Computed values

compound; space group; system; functional; remark; result
beta-Si3N4; P63/m; Y on Si's site, charge -1, atom: N with 2 Si at 1.65 Å and 1 Y at 2.10 Å, 2.1 Å from the defect; r²SCAN ΔSCF; such values missed their lab check; "core-level N 1s binding-energy shift (relative to the same site in the perfect crystal) -2.10 eV; core-level N 1s binding-energy shift (relative to the mean over N's sites in the perfect crystal) -2.00 eV; initial-state part of the N 1s shift (relative to the same site in the perfect crystal) -2.00 eV; final-state (screening) part of the N 1s shift (relative to the same site in the perfect crystal) -0.10 eV"
amorphous SiO2 with 4.1 OH groups/nm²; -; "N atom (in C6H16NSi; bonded to 2 C and Si; accepting an H bond from O) of the adsorbed product of the step O-H* + SiMe3(NEt2) → O-SiMe2(NEt2)* + CH4, coverage 0.69 per nm²"; HSE06 ΔSCF on r²SCAN+rVV10 geometries; "not checked against measurements; one small patch, and a learned potential made the glass; the surface is metastable, as it has a lower form; the product may have lower forms"; core-level N 1s binding-energy shift (relative to N bonded to 2 C and Si in gaseous SiMe3(NEt2)) 0.71 eV
wurtzite GaN; P63mc; nearest-neighbor F_i–B_Ga pair, charge -1, atom: N with 1 B at 1.63 Å and 3 Ga at 1.93 to 2.01 Å, 1.6 Å from the defect; r²SCAN ΔSCF; such values missed their lab check; "core-level N 1s binding-energy shift (relative to the perfect crystal) -0.15 eV; initial-state part of the N 1s shift (relative to the perfect crystal) -0.24 eV; final-state (screening) part of the N 1s shift (relative to the perfect crystal) 0.09 eV"
hydroxylated (-111) surface of monoclinic HfO2 with 2.3 terminal and 2.3 bridging OH groups per nm²; -; N atom (bonded to 2 H and C, and to Hf of the surface) of intact adsorbed (3-aminopropyl)triethoxysilane, coverage 0.76 per nm²; HSE06 ΔSCF on r²SCAN+rVV10 geometries; "not checked against measurements; partly dissociated, with a bond stretched by over 18%; a bond of the surface opens"; core-level N 1s binding-energy shift (relative to N bonded to 2 H and C in gaseous APTES) 0.47 eV